Au incorporated on the Pd sublattice (next to 3 Pb and 6 Yb) in YbPdPb (space group P-62m) (16.7% Au) was studied in HSE06 hybrid DFT (remark: doubtful), where its density of states within about 0.4 eV of the Fermi level equals 0.416 states/eV per atom. Hf incorporated on the Au sublattice in TiAu₄ (space group I4/m) (4.17% Hf) was studied in optB88-vdW, where its density of states within about 0.4 eV of the Fermi level equals 0.690 states/eV per atom. Nb₁₀Si₆C (space group P-31m) was studied in optB88-vdW, where its density of states within about 0.4 eV of the Fermi level equals 0.487 states/eV per atom. Within GGA-PBEsol, B incorporated on the O sublattice in Ti₄Cu₂O (space group Fd-3m) (1 in 4) is found to have a density of states within about 0.4 eV of the Fermi level of 0.941 states/eV per atom, a spin polarisation near the Fermi level of -2.09 %, a net spin moment of the cell of 2.538 μB and a largest spin moment on one atom of 0.120 μB. Within GGA-PBEsol, Sb substituting for Se (next to 1 Bi and 3 In) in In2BiSe4 (space group Imma) (1 in 16) is found to have a density of states within about 0.4 eV of the Fermi level of 0.218 states/eV per atom. A neutral vacant Ti site in Ba₂TiTaO₆ (space group Fm-3m) (40-atom cell) was studied in rev-vdW-DF2, where its density of states within about 0.4 eV of the Fermi level equals 0.007 states/eV per atom. Hf incorporated on the La sublattice (site 1 of 2) in La₃Ag₃Zn₈ (space group C2/m) (1 in 6) was studied in optPBE-vdW, where its density of states within about 0.4 eV of the Fermi level equals 0.601 states/eV per atom. Within r²SCAN+D3(BJ)-ATM, a neutral In-on-Zn antisite (4-fold site) in MgLa2Zn3In4 (space group P-4m2) (30-atom cell) is found to have a density of states within about 0.4 eV of the Fermi level of 0.301 states/eV per atom. Ti₄Ga₂AlGe₅ (space group C2) was studied in HSE06 hybrid DFT, where its density of states within about 0.4 eV of the Fermi level equals 0.360 states/eV per atom. Within r²SCAN+rVV10, Cu3Au-type PdCu₃ is found to have a density of states within about 0.4 eV of the Fermi level of 0.353 states/eV per atom. rock salt ScS (space group Fm-3m) was studied in r²SCAN+rVV10, where its density of states within about 0.4 eV of the Fermi level equals 0.535 states/eV per atom. YZr₃Al₈ (space group P3m1) was studied in HSE06 hybrid DFT, where its density of states within about 0.4 eV of the Fermi level equals 0.310 states/eV per atom.